Crystal & Space group & Case & Theory & Remark & Result \\
\hline
bare monoclinic ZrO2(-111) & - & N atom (bonded to 2 C and Ta, and to Zr of the surface; one of 2 alike) of intact adsorbed Ta(NMe2)5, coverage 0.75 per nm² & PBEsol ΔSCF on r²SCAN+rVV10 geometries & not checked against measurements; partly dissociated, with a bond stretched by over 18% & core-level N 1s binding-energy shift (relative to N bonded to 2 C and Ta in gaseous Ta(NMe2)5, a mean over 5 such atoms) -0.25 eV \\
monoclinic HfO$_{2}$ & P2$_{1}$/c & F-Nb pair (F$_{\mathrm{i}}$–Nb$_{\mathrm{Hf}}$), charge -2, spin 1, about C1 symmetry, nucleus: O with 2 Hf at 2.00 to 2.01 Å and 1 Nb at 2.09 Å, 2.09 Å from the atom with the most spin & r²SCAN on HSE06 geometries & the sign means little, as η is near 1 & quadrupole coupling eQVzz/h of ¹⁷O 1.76 MHz \\
interstitial C in the Si$_{4}$O$_{5}$N$_{2}$/Si(001) interface region & - & 0.7 Å into the Si from interface 2, bonded to 1 H + 3 Si at charge +2, bonded to 3 Si at charge -2 & HISS & one site in one model; includes a wider rearrangement of the stack; its rebonding leaves an atom further out short of a bond; not converged with the cell's size; the same calculation in HSE06 missed its lab check & effective correlation energy U (charge -1) 0.33 eV \\
InGaZnO$_{4}$ & - & struck O lattice atom, layered, Ga/Zn-ordered structure, axes b < a < c, bonded to 2 Ga and 2 Zn, 182-atom cell at 0 K, kicked about 3° off [010], 33° from pointing at a bonded neighbour, on a line that passes 0.2 Å from the O atom 3.3 Å ahead, one trajectory after a recoil of 17.2 eV & RPBE on r²SCAN geometries & not checked against measurements & energy stored in the relaxed damage 5.29 eV \\
W & Im-3m & foreign Ru atom on the (110) crystal face, unreconstructed, with the step along [1-11], on the vicinal (5 4 -1) surface with terraces 11.6 Å wide, one Ru per 8.2 Å of step, with Ru in place of a step-edge W atom & PBEsol & converged only to about 0.04 eV & change in the work function from the clean surface's -0.01 eV \\
Si$_{2}$CN$_{4}$ & Aea2 & Si-site vanadium & DD-RSH-CAM & less sure for a partly filled d or f shell; the carriers may be the host's own; a charge may not be stable; this method missed its lab check & transition level above valence band (-1/-2) 5.94 eV; transition level below conduction band (-1/-2) 1.52 eV \\
originally bare (010) face of alpha-MoO$_{3}$ with 1.5 oxygen atoms removed per square nanometer and 2 Cl put in place of each & - & reaction O(surface) + Cl2(g) → 2 Cl(surface) + 1/2 O2(g), 1.29 nm² cell & rev-vdW-DF2//r²SCAN+rVV10 & not checked against measurements; a rebuilt layer, which a real surface needn't reach; the slab may be too thin & mean reaction energy (from zero up to this coverage) 1.03 eV \\
In atom inserted into amorphous W$_{2}$C & - & relaxed from the largest voids, mean over sites & PBEsol on r²SCAN geometries & the same calculation in r2SCAN missed its lab check; a learned potential made the glass; an estimate, as the glass settled further at some sites; single hops understate the barrier to diffusion & solution energy at the easiest hop's saddle (against bulk In) 4.60 eV \\
bulk crystalline CuCl$_{2}$ & C2/m & etch reaction CuCl2(s) + 2 PF3(g) → CuCl2(PF3)2(g) & RPBE//r²SCAN+rVV10 & only r2SCAN+rVV10 has a lab check's verdict & overall reaction energy per atom removed 0.20 eV \\
the gas-phase ion-pair formation e⁻ + WI6 → WI5⁺ + I⁻ + e⁻ & - & - & CCSD(T)//ωB97X-D3(BJ) & not checked against measurements; some of this molecule's thresholds have a large triples correction; a ground state's spin is unsure; the neutral has a lower form & thermochemical threshold energy at 0 K 5.38 eV \\
O vacancy near the interface of SiO$_{2}$ on Si$_{0.75}$Ge$_{0.25}$(110) strained to Si & - & 5.1 Å into the amorphous SiO2 from interface 1, at a site bonded to 2 Si, Fermi level at the VBM of Si0.75Ge0.25, against O2 molecules & HSE06 & one site in one model; its rebonding leaves an atom further out short of a bond; the defect moves or rebonds away from this site; not converged with the cell's size; not checked against measurements & formation energy (charge +2) 6.61 eV \\
gas-phase oxidative addition MoHCp(CO)2 + H2 → MoH3Cp(CO)2 & - & - & r²SCAN-D4//ωB97X-D3(BJ) & the same calculation in ωB97M-V missed its lab check on activation energies & transition-state enthalpy at 298 K (relative to the separated reactants, singlet path, step 2 of 2) -115.6 kJ/mol \\
non-crystalline In-Zn oxide of metal composition In:Zn = 2:1 & - & O atom (bonded to 3 In and 1 Zn at 1.95 to 2.26 Å), defect-free, quenched sample 5 & r2SCAN & such values missed their lab check; a learned potential made the glass & quadrupole coupling C_Q of ¹⁷O -2.14 MHz; field-gradient asymmetry η 0.69 \\
germanium (100) surface (2×1) whose dimers each carry one hydrogen atom and one OH group, with all the groups on the same side of the row & - & surface O atom (bonded to H, and to Zr of the adsorbate; donating an H bond to Cl; level with the adsorbate-free surface's top heavy atom) beside reacted ZrCl4 (split into Cl3HOZr (with OH from the slab, on O) and Cl (on Ge)), coverage 0.78 per nm² & HSE06 ΔSCF on r²SCAN+rVV10 geometries & its lab check passed, but had no case like this; other products may be lower & core-level O 1s binding energy (from the vacuum level of the adsorbate-free surface, calibrated to one measured line) 535.99 eV \\
the reactant complex of the gas-phase ligand exchange NbF5 + SiCl(CH3)3 → NbClF4 + SiF(CH3)3 & - & singlet & ωB97X-D3(BJ) & - & Si-F distance (bond that the reaction forms) 3.28 Å; Si-F Mayer bond order (bond that the reaction forms) 0.00 \\
thermal ALD of NiAl on Al-terminated NiAl(100) from Ni(CH2CHCH2)Cp, then Al(N(CH3)2)3, then H2 & - & doses: 10 Pa for 2 s then 100 Pa for 10 s then 100 Pa for 10 s, with 5 s purges & a mean-field microkinetic model on rev-vdW-DF2 (worse than guessing on published processes) & this model missed its lab check; growth from the precursor alone may be false; the precursor already loosens a ligand as it lands; the model has no sink for the precursor's carbon, so any that stays limits growth; no growth of NiAl, with solid C favoured; that may be false, as this functional puts deposition too far uphill & net Al growth per cycle (100 °C) 0.00 atoms/nm²; net Ni growth per cycle (100 °C) 0.00 atoms/nm² \\
CuInP2S6-type AgLaP2Se6 monolayer & - & uniform polarization reversal at fixed lattice, starting with the dipole pointing down, s is the path length over all atoms & r²SCAN+rVV10 & not checked against measurements & electrostatic potential step at s = 0.25 Å (vacuum above minus below) -0.15 V; electrostatic potential step at s = 0.51 Å (vacuum above minus below) -0.10 V; electrostatic potential step at s = 0.76 Å (vacuum above minus below) -0.06 V; electrostatic potential step at s = 0.99 Å (vacuum above minus below) -0.03 V; electrostatic potential step at s = 1.26 Å (vacuum above minus below) 0.00 V \\
La at an Cu site in a-Cu$_{50}$Ta$_{50}$ & - & mean over sites & r2SCAN & not checked against measurements; a learned potential made the glass; only 1 site gave a value; sites were chosen for an easy hop of the host's atom & barrier to hop into a neighbouring Cu vacancy 0.18 eV \\
diamond cubic Si & Fd-3m & Te on Si's site next to Zn on Si's site, charge +1, spin 1/2, about Cs symmetry, nucleus: Si with 4 Si at 2.35 to 2.36 Å, 3.79 Å from the atom with the most spin, mean of 2 alike & HSE06 & probably depends on the cell's size; the isotropic part lacks core polarization & isotropic ²⁹Si hyperfine coupling a -5.39 MHz; axial ²⁹Si hyperfine coupling b (A∥ = a + 2b) -3.10 MHz \\
gaseous SbCl3(OMe2) & - & name: trichloro(dimethyl ether)antimony & binary-encounter-Bethe (BEB) theory on G0W0 levels//ωB97X-D3(BJ) & not checked against measurements & total electron-impact ionization cross section at 100 eV 21.8 Å²; total electron-impact ionization cross section at 200 eV 16.9 Å²; total electron-impact ionization cross section at 500 eV 9.70 Å²; total electron-impact ionization cross section at 1000 eV 5.82 Å² \\
MoN & Pnma & vacancy-mediated migration of Y, on Mo's site, paired with a vacancy of Mo, axes b < c < a & PBEsol on r²SCAN geometries & not checked against measurements; the perfect host can distort, which makes this less sure; a structure wasn't relaxed in its final electronic state & solute-vacancy binding energy (positive if they attract) 0.69 eV \\
non-crystalline In–Ga–Zn oxide with [In]:[Ga]:[Zn] = 2:1:3 & - & O atom (bonded to 2 In and 1 Ga; 3.77 Å from the defect) at interstitial H (charge -1; as H on metal; nearest metals Zn at 1.7 Å, Ga at 1.8 Å, In at 2.6 Å, Ga at 3.0 Å and Zn at 3.0 Å) & r2SCAN & such values missed their lab check; a learned potential made the glass; usually not the lowest form at this charge & quadrupole coupling C_Q of ¹⁷O 4.96 MHz; field-gradient asymmetry η 0.05 \\
antipolar Pbca phase of Hf$_{0.5}$Zr$_{0.5}$O$_{2}$ with Ba and Nb substituted on 6.25% and 12.5% of the cation sites, respectively & - & stress-free, one quasi-random Hf13Zr13Nb4Ba2O64 cell & PBEsol & not checked against measurements & shortest edge of the pseudocubic cell 5.037 Å; middle edge of the pseudocubic cell 5.092 Å; longest edge of the pseudocubic cell 5.265 Å \\
gas-phase oxygen atom transfer reaction IrCl(CO)$_{3}$ + N$_{2}$O → IrOCl(CO)$_{3}$ + N$_{2}$ & - & - & ωB97X-D3(BJ) & a species has a lower, rearranged form & reaction entropy at 298 K and 1 bar -2.3 J/(mol K); zero-point contribution to the reaction enthalpy -7.5 kJ/mol \\
P-doped ZnO (P63mc, 6.25% of Zn sites substituted, 2.6×10²¹ cm⁻³) & - & periodic array of neutral dopants, at the undoped r2SCAN lattice, site symmetry m, no spin-orbit coupling & r2SCAN & the same calculation in HSE06 missed its lab check & optical effective mass of the electrons 0.667 m_e; unscreened plasma energy 2.34 eV \\
ScAl & Pm-3m & La on Al's site & optB86b-vdW on r²SCAN geometries & not checked against measurements; may not be converged with the cell's size & solution energy (against bulk La and bulk Al) 2.61 eV \\
gaseous SbCl3(SMe2) & - & name: trichloro(dimethyl sulfide)antimony & ωB97M-V//ωB97X-D3(BJ) & - & S 3p share of the orbital emptied by vertical ionization 61 %; Cl 3p share of the orbital emptied by vertical ionization 14 %; Sb 5s share of the orbital emptied by vertical ionization 8 %; H 1s share of the orbital emptied by vertical ionization 7 %; Sb 5p share of the orbital emptied by vertical ionization 7 %; root-mean-square radius of the orbital emptied by vertical ionization 2.4 Å \\
gaseous AlCl(OH)2 & - & name: chlorodihydroxoaluminium & G0W0@ωB97X-D3(BJ)//ωB97X-D3(BJ) & not checked against measurements & binding energy of occupied level 2 (counted from the highest, with levels of like energy grouped) 12.4 eV; binding energy of occupied level 3 (counted from the highest, with levels of like energy grouped) 13.1 eV; binding energy of occupied level 4 (counted from the highest, with levels of like energy grouped) 13.2 eV; binding energy of occupied level 5 (counted from the highest, with levels of like energy grouped) 14.4 eV; binding energy of occupied level 6 (counted from the highest, with levels of like energy grouped) 17.5 eV; binding energy of occupied level 7 (counted from the highest, with levels of like energy grouped) 18.2 eV \\
nonpolar orthorhombic Pbcn polymorph of HfO$_{2}$ at an Lu cation fraction of 6.25% and a compensating O-vacancy site fraction of 1.56% & - & clamped to the polar phase's (001) plane at -2% biaxial strain, in its own lowest orientation, one quasi-random Hf30Lu2O63 cell & r²SCAN+rVV10 & not checked against measurements & shortest edge of the pseudocubic cell 4.929 Å; middle edge of the pseudocubic cell 5.134 Å; longest edge of the pseudocubic cell 5.662 Å \\
saddle point for the gas-phase SiHCl$_{3}$ + Ga(CH$_{3}$)$_{3}$ → SiCl$_{3}$CH$_{3}$ + GaH(CH$_{3}$)$_{2}$ ligand-exchange reaction & - & singlet path & ωB97X-D3(BJ) & - & Ga-H distance (forming bond) 1.69 Å; Ga-H Mayer bond order (forming bond) 0.42 \\
alpha-As2Te3 & C2/m & interstitial Ni & DD-RSH-CAM & a lower state may be missing; spin-orbit coupling matters here, and is left out; a less sure level; may be too deep; less sure for a partly filled d or f shell; a charge may not be stable; this method missed its lab check & transition level below conduction band (+1/0) 0.26 eV \\
wurtzite AlN & P63mc & Ti on Al's site next to interstitial H, net spin 1 μB at charge +1 and 0 μB at charge 0, in a metastable form at charge 0 & HSE06 & one charge is never the lowest (negative U); a lower electronic state was found; such values missed their lab check & relaxation energy (charge +1, from the geometry of charge 0) 0.94 eV; Huang Rhys factor (charge +1, from the geometry of charge 0) 20; effective phonon energy (charge +1, along the +1/0 configuration coordinate) 41 meV; relaxation energy (charge 0, from the geometry of charge +1) 0.72 eV; Huang Rhys factor (charge 0, from the geometry of charge +1) 14; effective phonon energy (charge 0, along the +1/0 configuration coordinate) 42 meV \\